First-principles data

| Compound | System | Functional | Remark | Result |
|---|---|---|---|---|
| the reaction CHC(CF3)O* → CC(CF3)O* + H* on Ir(111) | - | optB88-vdW//rev-vdW-DF2 | not checked against measurements | reaction energy (each species adsorbed separately) 0.19 eV |
| amorphous SiO2 with 4.1 OH per nm² | reaction hexyne → C6H10(HO)* (in which the surface's Si-O bond parts, with what it took from the surface in brackets; hexyne = 3-hexyne), 1.45 nm² cell | ωB97M-V//r2SCAN+rVV10 | not checked against measurements; one patch of a glass that a learned potential made; the slab has a lower form | reaction energy (from the separated reactants to the adsorbed products, with the surface annealed) -0.83 eV |
| the reaction Al(CH3)3* + RuF5* → Al(CH3)3F* + RuF4* on Ru(0001) | - | optB88-vdW//rev-vdW-DF2 | this method puts whole depositions too far uphill; a bond is so stretched that an adsorbate may be little more than its pieces; a pose with a barely broken bond is lower | reaction energy (each species adsorbed separately) -1.84 eV |
| clean molybdenum (110) surface | reaction Mo(CO)6 → Mo(CO)5* + CO* at a full inhibitor layer of (dimethylamino)trimethylsilane (bound by SiMe3(NMe2) → SiC5H14N* + ½ H2; 2.0 per nm²), cell footprint 1.54 nm² | optB88-vdW//r2SCAN+rVV10 | not checked against measurements; the inhibitors move aside, over an unknown barrier | reaction energy (from the separated reactants to the adsorbed products) -3.31 eV |
| the reaction AlCpCl2* → AlCpCl* + Cl* on Al-terminated RuAl(100) | - | optB88-vdW//rev-vdW-DF2 | this method puts whole depositions too far uphill | reaction energy (each species adsorbed separately) 0.44 eV |
| bond scission of adsorbed SiBr2CH3 that gives CH3* and SiBr2* on Si-terminated C54-type TiSi2(111) | - | r2SCAN+rVV10//rev-vdW-DF2 | not checked against measurements | reaction energy (each species adsorbed separately) 0.30 eV |
| CHCHCHCHCH(ads) → CHCHCHCH(ads) + CH(ads) on hexagonal MoSi2(10-11) (Si termination) | - | RPBE//rev-vdW-DF2 | not checked against measurements | reaction energy (each species adsorbed separately) 0.16 eV |